Computed values

Compound & Symmetry & System & Theory & Remark & Result \\
\hline
Cd4MgSe5 & I-4 & - & DFT-PBEsol & - & hole conductivity effective mass (directional harmonic mean) 0.222 mₑ \\
chalcopyrite AgGaS$_{2}$ & I$\bar{4}$2d, No. 122 & -0.8% biaxial strain in the (110) plane & DFT (r2SCAN) & - & hole conductivity effective mass (directional harmonic mean) 0.539 mₑ; strain energy 1.011 meV per atom; mean biaxial stress (tension positive) -0.861 GPa \\
Ga2AlB2N5 & R3m & at 6 GPa & LAK & - & hole conductivity effective mass (directional harmonic mean) 0.731 mₑ \\
C$_{32}$H$_{30}$O$_{8}$S$_{2}$ & P$\bar{1}$, No. 2 & at 2 GPa & r2SCAN+D3(BJ) & doubtful & hole conductivity effective mass (directional harmonic mean) 6.245 mₑ \\
Y$_{3}$InS$_{6}$ & Cmc2$_{1}$, No. 36 & -2.25% uniaxial strain along [100], other dimensions held & DFT (r2SCAN) & doubtful & hole conductivity effective mass (directional harmonic mean) 0.630 mₑ \\
Mg$_{2}$Zn$_{4}$Se$_{4}$TeS & Cm, No. 8 & - & DFT-PBEsol & - & hole conductivity effective mass (directional harmonic mean) 0.332 mₑ \\
Zn$_{4}$SSe$_{3}$ & Amm2, No. 38 & -1.5% uniaxial strain along [010] & AM05 & - & hole conductivity effective mass (directional harmonic mean) 0.300 mₑ \\
TlZnSbBr$_{6}$ & P312, No. 149 & - & DFT-PBEsol & - & hole conductivity effective mass (directional harmonic mean) 2.481 mₑ; Hill shear modulus 6.18 GPa; VRH Young's modulus 16.61 GPa; elastic stiffness constant C$_{11}$ 34.09 GPa; elastic stiffness constant C$_{12}$ 20.02 GPa \\
LaYLu2O6 & P4/mmm & - & SCAN & - & hole conductivity effective mass (directional harmonic mean) 0.846 mₑ \\
Al$_{2}$SeSCl$_{2}$ & Pm, No. 6 & -2.4% uniaxial strain along [010] & r2SCAN+D3(BJ) & - & hole conductivity effective mass (directional harmonic mean) 0.704 mₑ; median of the optical transition energies 8.121 eV; strain energy 3.854 meV per atom; uniaxial stress (tension positive) -2.065 GPa \\
LaHfSbO$_{6}$ & P312, No. 149 & - & LAK & - & hole conductivity effective mass (directional harmonic mean) 3.425 mₑ; median of the optical transition energies 9.573 eV \\
GeIF$_{3}$ & Cmc2$_{1}$, No. 36 & at 3 GPa & rVV10 & doubtful & hole conductivity effective mass (directional harmonic mean) 1.079 mₑ \\
H$_{5}$NCl$_{2}$ & Imm2, No. 44 & +1.8% shear strain between [010] and [001] & rev-vdW-DF2 & doubtful & hole conductivity effective mass (directional harmonic mean) 4.182 mₑ \\
LaYSi2O7 & C2/c & C2 order with 33% unlike pairs & DFT (r2SCAN) & doubtful & hole conductivity effective mass (directional harmonic mean) 2.109 mₑ \\
GeH$_{3}$Cl & Cmc2$_{1}$, No. 36 & - & HSE06+D3 & doubtful & hole conductivity effective mass (directional harmonic mean) 1.566 mₑ \\
Hg2Be3S4Se & I-4m2 & - & DFT (r2SCAN) & - & hole conductivity effective mass (directional harmonic mean) 0.387 mₑ; Hill shear modulus 34.91 GPa; VRH Young's modulus 90.96 GPa; elastic stiffness constant C$_{11}$ 129.2 GPa; elastic stiffness constant C$_{12}$ 32.75 GPa \\
Pb$_{6}$STe$_{5}$ & C2/m, No. 12 & -2% biaxial strain in the (010) plane & DFT-PBEsol & doubtful: the gap is so narrow that the bands may be inverted & hole conductivity effective mass (directional harmonic mean) 0.094 mₑ \\
Rb$_{2}$SrSn$_{2}$S$_{4}$ & C2/m, No. 12 & - & WC & - & hole conductivity effective mass (directional harmonic mean) 0.597 mₑ \\
Sn$_{2}$H$_{2}$Cl$_{4}$ & P2$_{1}$/c, No. 14 & at 1.5 GPa & GLLB-SC & - & hole conductivity effective mass (directional harmonic mean) 1.516 mₑ \\
Ge3TeSeS4 & - & two-dimensional (2D) nanosheet, in the unit cell of Sn3TeSeS4 & DFT (r2SCAN) & doubtful & hole conductivity effective mass (directional harmonic mean) 5.320 mₑ \\
AlB$_{4}$N$_{3}$P$_{2}$ & R3m, No. 160 & - & revTPSS & doubtful: the gap is so narrow that the bands may be inverted & hole conductivity effective mass (directional harmonic mean) 0.388 mₑ \\
Ba$_{2}$Sr$_{2}$SiGe & P$\bar{4}$m2, No. 115 & - & HSE12s & doubtful & hole conductivity effective mass (directional harmonic mean) 0.614 mₑ \\
Na$_{2}$MgSnSSe$_{3}$ & Cm, No. 8 & - & DFT (LDA) & doubtful & hole conductivity effective mass (directional harmonic mean) 1.046 mₑ \\
CsOsF6 & R-3m & -0.5% uniaxial strain along [1-100] & hybrid DFT (HSE06) & doubtful & hole conductivity effective mass (directional harmonic mean) 8.435 mₑ \\